Q: What does a mean-field microkinetic model on RPBE//rev-vdW-DF2 (worse than guessing on published processes) give for thermal atomic layer deposition of MoSi2 on the Si-terminated (10-11) surface of hexagonal MoSi2 using MoF5 followed by SiH3N(CH3)2 (doses: 10 Pa for 2 s then 100 Pa for 10 s, with 5 s purges) (remark: this model missed its lab check; saturation is unsure, as dense layers rebuild the surface; no growth of MoSi2; that may be false, as this functional puts deposition too far uphill)?
A: The net growth per cycle (GPC) of Mo at 400 °C is 0.00 atoms/nm² and the net growth per cycle (GPC) of Si at 400 °C is -0.0092 atoms/nm².

Q: What does a mean-field microkinetic model on r²SCAN+rVV10//rev-vdW-DF2 (worse than guessing on published processes) give for thermal ALD of Mo on Mo(110) from MoH2Cp2, then H2O (doses: 10 Pa for 2 s then 100 Pa for 10 s, with 5 s purges) (remark: this model missed its lab check; the precursor already loosens a ligand as it lands; the model has no sink for the precursor's carbon, so any that stays limits growth; saturation is unsure, as dense layers rebuild the surface; no growth of Mo, with solid C favoured; that may be false, as this functional puts deposition too far uphill)?
A: The net growth per cycle (GPC) of Mo at 300 °C is 0.0060 atoms/nm².